r2SCAN+rVV10 run on Pnma SrTa2O6(001) on Fd-3m La2Zr2O7(110) finished: work of separation = 1.33 J/m², shortest distance across = 2.03 Å, interface dipole = 0.496 eV
r2SCAN+rVV10 run on R32 Ni3Se2(10-11) on Pnnm RuSb2(101) (remark: this method failed a lab check: work of separation) finished: work of separation = 1.29 J/m²
r2SCAN+rVV10 run on R-3 CaSnO3(10-14) on top of I-42d CuInS2(110), fit 2 finished: work of separation = 1.06 J/m², shortest distance across = 2.08 Å, interface dipole = -0.340 eV
r2SCAN+rVV10 run on Fm-3m Pd(100) on top of Aem2 Bi2TeO5(100) (remark: this method failed a lab check: work of separation) finished: work of separation = 1.24 J/m²
r2SCAN+rVV10 run on I-42d MgGeP2(001) on top of P6_3/mmc K3P(10-11), fit 2 finished: work of separation = 1.24 J/m², shortest distance across = 2.16 Å, interface dipole = 3.06 eV
r2SCAN+rVV10 run on F-43m CdTe(111)B on top of C2/c VS4(11-1) finished: work of separation = 0.257 J/m², shortest distance across = 2.59 Å, interface dipole = 0.575 eV
r2SCAN+rVV10 run on Sb(0001) on CaTiO3(001) (orthorhombic perovskite structure) (remark: this method failed a lab check: a work of adhesion's change between two substrates) finished: work of separation = 0.340 J/m², work of adhesion (at most twice the metal's surface energy) = 0.341 J/m², contact angle = 82.3 degrees
r2SCAN+rVV10 run on I4/mmm Sr3Ti2O7(001) on top of P2_1/m HfS3(001) finished: work of separation = 0.370 J/m², shortest distance across = 3.06 Å, interface dipole = -0.793 eV
r2SCAN+rVV10 run on Ag(111) on Al-ended V2AlC(0001) (211 MAX structure) finished: work of separation = 2.48 J/m², work of adhesion (at most twice the metal's surface energy) = 2.48 J/m², contact angle = 3.27 degrees, spacing = 2.29 Å
r2SCAN+rVV10 run on I4/mmm In(101) on top of P-31c Ti6O(0001) finished: work of separation = 2.66 J/m², shortest distance across = 2.90 Å, contact potential = -0.651 eV
r2SCAN+rVV10 run on P2_1/m Ir4Si5(10-1) on top of Fm-3m CoSi2(111) finished: work of separation = 2.90 J/m², shortest distance across = 2.32 Å, contact potential = -0.670 eV
r2SCAN+rVV10 run on Fm-3m ZrC(100) on top of F-43m ErAuSn(100) (remark: this method failed a lab check: work of separation) finished: work of separation = 1.31 J/m²
r2SCAN+rVV10 run on Fd-3m Ge(100) on top of Fm-3m CaS(100) finished: work of separation = 0.960 J/m², shortest distance across = 2.51 Å, interface dipole = 1.96 eV
r2SCAN+rVV10 run on Pbam PbZrO3(100) on top of P6_3/mmc MoS2(0001) finished: work of separation = 0.305 J/m², shortest distance across = 2.89 Å, interface dipole = -0.108 eV
r2SCAN+rVV10 run on P4/nmm Ta2Se(001) on top of Pm-3m YPd3(100) finished: work of separation = 1.45 J/m², shortest distance across = 2.43 Å, contact potential = -1.02 eV
r2SCAN+rVV10 run on C2/m TaSb2(20-1) on Pm-3m LaMg(100) finished: work of separation = 2.19 J/m², shortest distance across = 3.03 Å, contact potential = 2.42 eV